DFT results

the reaction MoCl5(g) + 5/2 HCHO(g) → Mo(s) + 5/2 CO(g) + 5 HCl(g) by CCSD(T) with measured sublimation enthalpies → ΔHr at 298 K -1.05 eV
Br on S's site in free-standing monolayer 1T-PtS2 by HSE06 (remark: such sites, shapes and spins missed their lab check) → total spin magnetization for charge state +1 0.0 μB, shortest Br–Pt bond length, charge state +1 2.61 Å, Bader charge on Br (q = +1) -0.17 e, total spin magnetization for charge state 0 1 μB, shortest Br–Pt bond length, charge state 0 2.57 Å, Bader charge on Br (q = 0) -0.24 e
gas-phase reaction SbH2(OEt) → SbH + EtOH by PBE0-D3(BJ) → magnitude of the imaginary frequency at the transition state 1500 cm^-1, internuclear distance of the partially broken Sb-H bond in the activated complex 1.816 Å, internuclear distance of the partially broken Sb-O bond in the activated complex 2.166 Å, O-H distance of the forming bond at the TS 1.356 Å
3R-MoS2, phosphorus substituting for sulfur, 3a site, 3-fold coordinated by Mo, average neighbour distance 2.40 Å, at the chemical potentials giving the lowest formation energy, μ_P = -0.28 eV and μ_S = -0.9 eV referenced to the elements by r²SCAN+rVV10 with HSE06 band edges (remark: not checked against measurements) → charge-state -1 formation energy (EF at the VB maximum) 1.35 eV, ΔHf (EF = E_VBM + Eg/2) 0.64 eV
wurtzite GaN with In on 33.3% of the cation sites, (0001) film at 0% biaxial strain, one quasi-random Ga32In16N48 cell by PBEsol (remark: not checked against measurements) → static dielectric constant perpendicular to c at fixed strain 11.55, static dielectric constant parallel to c at constant strain, ε∥^S 12.80
gas-phase dissociative ionization e⁻ + HfF2(NMe2)2 → HfF2(NMe2) + NMe2⁺ + 2 e⁻ by B2GP-PLYP-D3(BJ)//ωB97X-D3(BJ) (remark: not checked against measurements; a ground state's spin is unsure; the ion is taken intact, though it has a lower isomer) → reaction threshold energy from thermochemistry at 0 K 12.91 eV
As dangling bond (backed by one As, one Ga and one In) with S in place of the As near the interface of Al2O3 on As-terminated In0.5Ga0.5As(001), interface 1 (Al2O3 on the upper As-terminated In0.5Ga0.5As(001) face), 0.9 Å into the In0.5Ga0.5As by HSE06 (remark: one site in one model) → total spin magnetic moment (q = -1) 1 μB, distance from the S atom to its nearest bonded neighbor, Ga, in the -1 charge state 2.289 Å, IAO charge of the S atom, charge state -1 -0.43 e, Hirshfeld spin moment of the As atom carrying the most spin, charge state -1 0.67 μB
dissociative electron attachment to gas-phase HNCO yielding O⁻ and HNC, parent molecule: isocyanic acid by PBE0-D3(BJ)//ωB97X-D3(BJ) (remark: not checked against measurements) → reaction threshold energy from thermochemistry at 0 K 4.63 eV
ZnTe [F-43m], iron substituting for zinc by r²SCAN+rVV10 → d_min(Fe–Te), q = +1 2.61 Å, distance of the Fe atom from the lattice site, charge +1 0.04 Å, d_min(Fe–Te), q = 0 2.64 Å, distance of the Fe atom from the lattice site, charge 0 0.05 Å, d_min(Fe–Te), q = -1 2.60 Å, distance of the Fe atom from the lattice site, charge -1 0.03 Å
Cl segregant at the N-terminated Ir(111)/TiN(111) coincidence interface, Γ = 1/1.02 atoms/nm², 16:13 interface supercell, twisted by 13.9°, TiN lattice strained 0.8% and 0.8% by PBEsol (remark: not checked against measurements; an idealized interface, with no sites tried inside the TiN) → minimum segregation energy over all sites, relative to a substitutional site in bulk Ir (negative if bound) -3.61 eV
PtLuAs [P6_3/mmc], r2SCAN-relaxed structure by LAK → areal ballistic conductance for transport normal to the (0001) plane 0.342 ×10¹⁵ S/m², areal ballistic conductance for transport normal to the (10-10) plane 0.184 ×10¹⁵ S/m², areal ballistic conductance for transport normal to the (11-20) plane 0.179 ×10¹⁵ S/m², areal ballistic conductance for transport normal to the (10-11) plane 0.208 ×10¹⁵ S/m²
pristine GaN(10-10) after adsorption of 4.1 HCl/nm², lateral cell area of 0.99 nm² by r²SCAN+rVV10 → avg. Bader partial charge prior to modification, surface N binding 1 added H -1.59 e, mean net atomic charge (Bader) after modification, surface N with 1 added H neighbours -1.51 e, average initial length of the N–Ga back bonds left unbroken by the modification, for surface N atoms that bond to 1 added H 1.858 Å, mean N–Ga back-bond length after modification, intact back bonds of surface N bonded to 1 added H 1.937 Å